First-principles data

PBEsol run on Ir4BeSi2 (space group Pnma) finished: bulk modulus = 284 GPa
r2SCAN run on Li13Ni6Ge5O21F3 (space group Cm) finished: bulk modulus = 131 GPa
r2SCAN+rVV10 run on Co2AlGe2 (space group P2/m) finished: bulk modulus = 174 GPa
r2SCAN+U run on NiCo2(AsO4)2 (space group C2/m) finished: bulk modulus = 155 GPa
r2SCAN run on Li4Al2Ti5Nb4O25 (space group P1) finished: bulk modulus = 164 GPa
r2SCAN run on ZnBe2Te3 (space group Imm2) finished: bulk modulus = 56 GPa
r2SCAN+rVV10 run on SnBi3As6 (space group R3m) finished: bulk modulus = 44 GPa
r2SCAN+rVV10 run on Be6PdPtTe8 (space group Pmm2) finished: bulk modulus = 66 GPa
r2SCAN run on TaMo2S6 (space group Cmcm) finished: bulk modulus = 44 GPa
r2SCAN run on TaReB4 (space group P-6m2) finished: bulk modulus = 304 GPa
r2SCAN+rVV10 run on GeSiH3 (space group C2/m) finished: bulk modulus = 16 GPa
r2SCAN run on AgZn2Al (space group Pmm2) finished: bulk modulus = 97 GPa
r2SCAN run on MgZn4S5 (space group P3m1) finished: bulk modulus = 74 GPa
r2SCAN run on Ni2Cu3Be4Ga (space group P4/mmm) finished: bulk modulus = 159 GPa
r2SCAN+rVV10 run on AlB2-type VB2 finished: bulk modulus = 300 GPa; vs measured: bulk modulus = 322 GPa
r2SCAN+rVV10 run on Dy2ScAlO6 (space group P21/c) finished: bulk modulus = 204 GPa